Computed values

According to HSE06 hybrid DFT, migration of the As interstitial in alpha-quartz germanium(IV) oxide (path: the lowest for long-range travel along one line, charge +3) (remark: a rival form or path lies close; not checked against measurements) has a migration volume (positive if pressure raises the barrier) of -3.5 Å³, a slope of the migration barrier with tensile biaxial strain in the (001) plane of 11 meV/%, a slope of the migration barrier with tensile strain under uniaxial stress along [100] (minimum over orientations) of -10 meV/% and a slope of the migration barrier with tensile strain under uniaxial stress along [100] (maximum over orientations) of 30 meV/%.

At the HSE06 hybrid DFT level, N migration by the vacancy mechanism in cubic Y2O3 (Ia-3) (path: the lowest for long-range travel, on O's site, paired with a vacancy of O, charge +1) (remark: a rival form or path lies close; not checked against measurements) shows a migration volume (positive if pressure raises the barrier) of 4.8 Å³, a slope of the migration barrier with tensile biaxial strain in the (001) plane (minimum over orientations) of -137 meV/%, a slope of the migration barrier with tensile biaxial strain in the (001) plane (maximum over orientations) of 2 meV/%, a slope of the migration barrier with tensile strain under uniaxial stress along [110] (minimum over orientations) of -81 meV/% and a slope of the migration barrier with tensile strain under uniaxial stress along [110] (maximum over orientations) of 9 meV/%.

According to RPBE, vacancy-mediated Zr diffusion on the Ti sublattice in hexagonal close-packed titanium (path: the lowest for long-range travel) (remark: a rival form or path lies close; the same calculation in PBEsol missed its lab check) has a migration volume (positive if pressure raises the barrier) of -0.2 Å³, a slope of the migration barrier with tensile biaxial strain in the (001) plane of 22 meV/%, a slope of the migration barrier with tensile strain under uniaxial stress along [100] (minimum over orientations) of -11 meV/% and a slope of the migration barrier with tensile strain under uniaxial stress along [100] (maximum over orientations) of 34 meV/%.

At the r2SCAN meta-GGA level, Ta migration by the vacancy mechanism in monoclinic ZrO2 (P21/c) (path: the lowest for long-range travel along one line, on Zr's site, paired with a vacancy of Zr, charge -3) (remark: a rival form or path lies close; not checked against measurements) shows a migration volume (positive if pressure raises the barrier) of -4.4 Å³, a slope of the migration barrier with tensile biaxial strain in the (001) plane of -13 meV/% and a slope of the migration barrier with tensile strain under uniaxial stress along [100] of 29 meV/%.

At the r2SCAN meta-GGA level, Al migration by the vacancy mechanism in MnP-type NiSi (Pnma) (path: the lowest for long-range travel along one line, on Ni's site, paired with a vacancy of Ni) (remark: a rival form or path lies close; not checked against measurements) shows a migration volume (positive if pressure raises the barrier) of 6.8 Å³, a slope of the migration barrier with tensile biaxial strain in the (001) plane of -156 meV/% and a slope of the migration barrier with tensile strain under uniaxial stress along [100] of -93 meV/%.

According to r2SCAN meta-GGA, vacancy-mediated Al diffusion on the Ti sublattice in C54-titanium disilicide (path: the lowest for long-range travel within one plane) (remark: a rival form or path lies close; not checked against measurements) has a migration volume (positive if pressure raises the barrier) of 9.9 Å³, a slope of the migration barrier with tensile biaxial strain in the (001) plane of -168 meV/% and a slope of the migration barrier with tensile strain under uniaxial stress along [100] of -32 meV/%.

According to DFT (PBEsol), migration of the Cl interstitial in cubic gallium monoarsenide (path: the lowest for long-range travel, charge +1) (remark: a rival form or path lies close; the same calculation in r2SCAN missed its lab check) has a migration volume (positive if pressure raises the barrier) of 4.5 Å³, a slope of the migration barrier with tensile biaxial strain in the (001) plane (minimum over orientations) of -55 meV/%, a slope of the migration barrier with tensile biaxial strain in the (001) plane (maximum over orientations) of 46 meV/%, a slope of the migration barrier with tensile strain under uniaxial stress along [110] (minimum over orientations) of -27 meV/% and a slope of the migration barrier with tensile strain under uniaxial stress along [110] (maximum over orientations) of 28 meV/%.

At the HSE06 hybrid DFT level, N migration by the vacancy mechanism in diamond cubic Si (Fd-3m) (path: the lowest for long-range travel, on Si's site, paired with a vacancy of Si, charge -1) (remark: the same calculation in r2SCAN missed its lab check) shows a migration volume (positive if pressure raises the barrier) of 7.2 Å³, a slope of the migration barrier with tensile biaxial strain in the (001) plane (minimum over orientations) of -108 meV/%, a slope of the migration barrier with tensile biaxial strain in the (001) plane (maximum over orientations) of -8 meV/%, a slope of the migration barrier with tensile strain under uniaxial stress along [110] (minimum over orientations) of -178 meV/% and a slope of the migration barrier with tensile strain under uniaxial stress along [110] (maximum over orientations) of 171 meV/%.

According to DFT (PBEsol), migration of the Na interstitial in zincite (zinc monoxide) (path: the lowest for long-range travel within one plane, charge +1) (remark: a rival form or path lies close; not checked against measurements) has a migration volume (positive if pressure raises the barrier) of 5.1 Å³, a slope of the migration barrier with tensile biaxial strain in the (001) plane of 76 meV/%, a slope of the migration barrier with tensile strain under uniaxial stress along [100] (minimum over orientations) of 20 meV/% and a slope of the migration barrier with tensile strain under uniaxial stress along [100] (maximum over orientations) of 20 meV/%.

At the r2SCAN meta-GGA level, migration of the Pt interstitial in diamond-cubic germanium (#227) (path: the lowest for long-range travel, charge 0) (remark: this method missed its lab check) shows a migration volume (positive if pressure raises the barrier) of -2.7 Å³, a slope of the migration barrier with tensile biaxial strain in the (001) plane (minimum over orientations) of 13 meV/%, a slope of the migration barrier with tensile biaxial strain in the (001) plane (maximum over orientations) of 22 meV/%, a slope of the migration barrier with tensile strain under uniaxial stress along [110] (minimum over orientations) of -14 meV/% and a slope of the migration barrier with tensile strain under uniaxial stress along [110] (maximum over orientations) of 36 meV/%.

At the r2SCAN meta-GGA level, migration of the Ag interstitial in CuAu-I ordered GaInAs2 (#115) (an ordered alloy, path: the lowest for long-range travel, charge +1) (remark: a rival form or path lies close; not checked against measurements) shows a migration volume (positive if pressure raises the barrier) of 3.2 Å³, a slope of the migration barrier with tensile biaxial strain in the (001) plane of -12 meV/%, a slope of the migration barrier with tensile strain under uniaxial stress along [100] of the tetragonal cell (minimum over orientations) of -24 meV/% and a slope of the migration barrier with tensile strain under uniaxial stress along [100] of the tetragonal cell (maximum over orientations) of 12 meV/%.

At the DFT (PBEsol) level, migration of the Na interstitial in monoclinic hafnium(IV) oxide (path: the lowest for long-range travel within one plane, charge +1) (remark: a rival form or path lies close; not checked against measurements) shows a migration volume (positive if pressure raises the barrier) of 1.7 Å³, a slope of the migration barrier with tensile biaxial strain in the (001) plane of -169 meV/% and a slope of the migration barrier with tensile strain under uniaxial stress along [100] of 0 meV/%.

According to DFT (PBEsol), vacancy-mediated As diffusion on the N sublattice in rock salt zirconium(III) nitride (#225) (path: the lowest for long-range travel) (remark: a rival form or path lies close; not checked against measurements) has a migration volume (positive if pressure raises the barrier) of 3.8 Å³, a slope of the migration barrier with tensile biaxial strain in the (001) plane (minimum over orientations) of -394 meV/%, a slope of the migration barrier with tensile biaxial strain in the (001) plane (maximum over orientations) of 44 meV/%, a slope of the migration barrier with tensile strain under uniaxial stress along [100] (minimum over orientations) of -165 meV/% and a slope of the migration barrier with tensile strain under uniaxial stress along [100] (maximum over orientations) of 202 meV/%.

At the HSE06 hybrid DFT level, vacancy-mediated Y diffusion on the Al sublattice in alpha-aluminum(III) oxide (#167) (path: the lowest for long-range travel, charge -3) (remark: a rival form or path lies close; not checked against measurements) shows a migration volume (positive if pressure raises the barrier) of 5.0 Å³, a slope of the migration barrier with tensile biaxial strain in the (001) plane of -95 meV/%, a slope of the migration barrier with tensile strain under uniaxial stress along [100] (minimum over orientations) of -280 meV/% and a slope of the migration barrier with tensile strain under uniaxial stress along [100] (maximum over orientations) of 110 meV/%.

At the HSE06 hybrid DFT level, vacancy-mediated N diffusion on the C sublattice in diamond (carbon) (path: the lowest for long-range travel, charge 0) (remark: the same calculation in r2SCAN missed its lab check) shows a migration volume (positive if pressure raises the barrier) of -2.2 Å³, a slope of the migration barrier with tensile biaxial strain in the (001) plane (minimum over orientations) of 93 meV/%, a slope of the migration barrier with tensile biaxial strain in the (001) plane (maximum over orientations) of 129 meV/%, a slope of the migration barrier with tensile strain under uniaxial stress along [110] (minimum over orientations) of -121 meV/% and a slope of the migration barrier with tensile strain under uniaxial stress along [110] (maximum over orientations) of 249 meV/%.

At the RPBE level, vacancy-mediated Pt diffusion on the Mo sublattice in body-centered cubic molybdenum (path: the lowest for long-range travel) (remark: a rival form or path lies close; the same calculation in PBEsol missed its lab check) shows a migration volume (positive if pressure raises the barrier) of 0.5 Å³, a slope of the migration barrier with tensile biaxial strain in the (110) plane (minimum over orientations) of -79 meV/%, a slope of the migration barrier with tensile biaxial strain in the (110) plane (maximum over orientations) of 26 meV/%, a slope of the migration barrier with tensile strain under uniaxial stress along [100] (minimum over orientations) of -49 meV/% and a slope of the migration barrier with tensile strain under uniaxial stress along [100] (maximum over orientations) of 18 meV/%.

According to r2SCAN meta-GGA, Cl migration by the interstitial mechanism in bixbyite In2O3 (Ia-3) (path: the lowest for long-range travel, charge +1) (remark: a rival form or path lies close; not checked against measurements) has a migration volume (positive if pressure raises the barrier) of 0.6 Å³, a slope of the migration barrier with tensile biaxial strain in the (001) plane (minimum over orientations) of -76 meV/%, a slope of the migration barrier with tensile biaxial strain in the (001) plane (maximum over orientations) of 91 meV/%, a slope of the migration barrier with tensile strain under uniaxial stress along [110] (minimum over orientations) of -70 meV/% and a slope of the migration barrier with tensile strain under uniaxial stress along [110] (maximum over orientations) of 62 meV/%.

According to RPBE, vacancy-mediated Ru diffusion on the Ta sublattice in α-elemental tantalum (path: the lowest for long-range travel) (remark: the same calculation in PBEsol missed its lab check) has a migration volume (positive if pressure raises the barrier) of 2.0 Å³, a slope of the migration barrier with tensile biaxial strain in the (110) plane (minimum over orientations) of -34 meV/%, a slope of the migration barrier with tensile biaxial strain in the (110) plane (maximum over orientations) of -12 meV/% and a slope of the migration barrier with tensile strain under uniaxial stress along [100] of -6 meV/%.

According to DFT (PBEsol), migration of the S interstitial in 4H-carborundum (path: the lowest for long-range travel within one plane, charge 0) (remark: a rival form or path lies close; not checked against measurements) has a migration volume (positive if pressure raises the barrier) of 0.9 Å³, a slope of the migration barrier with tensile biaxial strain in the (001) plane of -11 meV/%, a slope of the migration barrier with tensile strain under uniaxial stress along [100] (minimum over orientations) of -7 meV/% and a slope of the migration barrier with tensile strain under uniaxial stress along [100] (maximum over orientations) of 1 meV/%.

According to DFT (PBEsol), migration of the Ge interstitial in wurtzite aluminium nitride (path: the lowest for long-range travel within one plane, charge 0) (remark: a rival form or path lies close; not checked against measurements) has a migration volume (positive if pressure raises the barrier) of 0.1 Å³, a slope of the migration barrier with tensile biaxial strain in the (001) plane of 20 meV/%, a slope of the migration barrier with tensile strain under uniaxial stress along [100] (minimum over orientations) of -75 meV/% and a slope of the migration barrier with tensile strain under uniaxial stress along [100] (maximum over orientations) of 171 meV/%.

At the DFT (PBEsol) level, vacancy-mediated Zn diffusion on the Al sublattice in fcc aluminium (path: the lowest for long-range travel) (remark: a rival form or path lies close; this method missed its lab check) shows a migration volume (positive if pressure raises the barrier) of 2.8 Å³, a slope of the migration barrier with tensile biaxial strain in the (111) plane (minimum over orientations) of -22 meV/%, a slope of the migration barrier with tensile biaxial strain in the (111) plane (maximum over orientations) of -2 meV/%, a slope of the migration barrier with tensile strain under uniaxial stress along [100] (minimum over orientations) of -40 meV/% and a slope of the migration barrier with tensile strain under uniaxial stress along [100] (maximum over orientations) of 13 meV/%.

According to DFT (PBEsol), vacancy-mediated Cr diffusion on the Ru sublattice in hcp elemental ruthenium (#194) (path: the lowest for long-range travel) (remark: a rival form or path lies close; this method missed its lab check) has a migration volume (positive if pressure raises the barrier) of 2.1 Å³, a slope of the migration barrier with tensile biaxial strain in the (001) plane of -73 meV/%, a slope of the migration barrier with tensile strain under uniaxial stress along [100] (minimum over orientations) of -59 meV/% and a slope of the migration barrier with tensile strain under uniaxial stress along [100] (maximum over orientations) of 17 meV/%.

At the HSE06 hybrid DFT level, migration of the Cl interstitial in rhombohedral perovskite lanthanum aluminium oxide (path: the lowest for long-range travel, charge +1) (remark: rough, as the host's stress is far from linear; a rival form or path lies close; depends on the cell's size; not checked against measurements) shows a migration volume (positive if pressure raises the barrier) of -0.5 Å³, a slope of the migration barrier with tensile biaxial strain in the (001) plane of 210 meV/%, a slope of the migration barrier with tensile strain under uniaxial stress along [100] (minimum over orientations) of -7 meV/% and a slope of the migration barrier with tensile strain under uniaxial stress along [100] (maximum over orientations) of 75 meV/%.

According to DFT (PBEsol), migration of the B interstitial in fcc nickel (path: the lowest for long-range travel) (remark: the same calculation in RPBE missed its lab check) has a migration volume (positive if pressure raises the barrier) of 1.8 Å³, a slope of the migration barrier with tensile biaxial strain in the (111) plane (minimum over orientations) of -175 meV/%, a slope of the migration barrier with tensile biaxial strain in the (111) plane (maximum over orientations) of 102 meV/%, a slope of the migration barrier with tensile strain under uniaxial stress along [100] (minimum over orientations) of -36 meV/% and a slope of the migration barrier with tensile strain under uniaxial stress along [100] (maximum over orientations) of 52 meV/%.

According to DFT (PBEsol), vacancy-mediated C diffusion on the O sublattice in alpha-beryllium monoxide (path: the lowest for long-range travel within one plane, charge 0) (remark: a rival form or path lies close; not checked against measurements) has a migration volume (positive if pressure raises the barrier) of 3.9 Å³, a slope of the migration barrier with tensile biaxial strain in the (001) plane of -103 meV/%, a slope of the migration barrier with tensile strain under uniaxial stress along [100] (minimum over orientations) of -62 meV/% and a slope of the migration barrier with tensile strain under uniaxial stress along [100] (maximum over orientations) of -8 meV/%.

At the RPBE level, vacancy-mediated Ge diffusion on the Co sublattice in hcp cobalt metal (#194) (path: the lowest for long-range travel) (remark: a rival form or path lies close; this method missed its lab check) shows a migration volume (positive if pressure raises the barrier) of 1.9 Å³, a slope of the migration barrier with tensile biaxial strain in the (001) plane of -33 meV/%, a slope of the migration barrier with tensile strain under uniaxial stress along [100] (minimum over orientations) of -38 meV/% and a slope of the migration barrier with tensile strain under uniaxial stress along [100] (maximum over orientations) of 49 meV/%.

At the HSE06 hybrid DFT level, migration of the Br interstitial in InGaZnO4 (indium gallium zinc oxide) (#10) (with its cations ordered, path: the lowest for long-range travel along one line, charge +1) (remark: a rival form or path lies close; not checked against measurements) shows a migration volume (positive if pressure raises the barrier) of -3.0 Å³, a slope of the migration barrier with tensile biaxial strain in the (001) plane of 186 meV/% and a slope of the migration barrier with tensile strain under uniaxial stress along [100] of 169 meV/%.

At the DFT (PBEsol) level, vacancy-mediated Mg diffusion on the Rh sublattice in face-centered cubic elemental rhodium (path: the lowest for long-range travel) (remark: this method missed its lab check) shows a migration volume (positive if pressure raises the barrier) of 2.7 Å³, a slope of the migration barrier with tensile biaxial strain in the (111) plane (minimum over orientations) of -87 meV/%, a slope of the migration barrier with tensile biaxial strain in the (111) plane (maximum over orientations) of -59 meV/%, a slope of the migration barrier with tensile strain under uniaxial stress along [100] (minimum over orientations) of -139 meV/% and a slope of the migration barrier with tensile strain under uniaxial stress along [100] (maximum over orientations) of 59 meV/%.

According to DFT (PBEsol), vacancy-mediated Ga diffusion on the Ta sublattice in θ-tantalum(III) nitride (#187) (path: the lowest for long-range travel within one plane) (remark: a rival form or path lies close; not checked against measurements) has a migration volume (positive if pressure raises the barrier) of 3.8 Å³, a slope of the migration barrier with tensile biaxial strain in the (001) plane of -100 meV/%, a slope of the migration barrier with tensile strain under uniaxial stress along [100] (minimum over orientations) of -61 meV/% and a slope of the migration barrier with tensile strain under uniaxial stress along [100] (maximum over orientations) of 17 meV/%.

According to HSE06 hybrid DFT, migration of the Na interstitial in HfZrO4 (hafnium zirconate) (#7) (an ordered alloy, path: the lowest for long-range travel along one line, charge +1) (remark: a rival form or path lies close; not checked against measurements) has a migration volume (positive if pressure raises the barrier) of 4.8 Å³, a slope of the migration barrier with tensile biaxial strain in the (001) plane of -157 meV/% and a slope of the migration barrier with tensile strain under uniaxial stress along [100] of -112 meV/%.

At the DFT (PBEsol) level, vacancy-mediated Si diffusion on the In sublattice in zinc blende indium monophosphide (path: the lowest for long-range travel, charge -2) (remark: the same calculation in r2SCAN missed its lab check) shows a migration volume (positive if pressure raises the barrier) of -3.1 Å³, a slope of the migration barrier with tensile biaxial strain in the (001) plane (minimum over orientations) of -47 meV/%, a slope of the migration barrier with tensile biaxial strain in the (001) plane (maximum over orientations) of 129 meV/%, a slope of the migration barrier with tensile strain under uniaxial stress along [110] (minimum over orientations) of -23 meV/% and a slope of the migration barrier with tensile strain under uniaxial stress along [110] (maximum over orientations) of 69 meV/%.

At the DFT (PBEsol) level, migration of the Na interstitial in zinc blende gallium monophosphide (#216) (path: the lowest for long-range travel, charge +1) (remark: a rival form or path lies close; not checked against measurements) shows a migration volume (positive if pressure raises the barrier) of 4.8 Å³, a slope of the migration barrier with tensile biaxial strain in the (001) plane of -28 meV/%, a slope of the migration barrier with tensile strain under uniaxial stress along [110] (minimum over orientations) of -46 meV/% and a slope of the migration barrier with tensile strain under uniaxial stress along [110] (maximum over orientations) of 18 meV/%.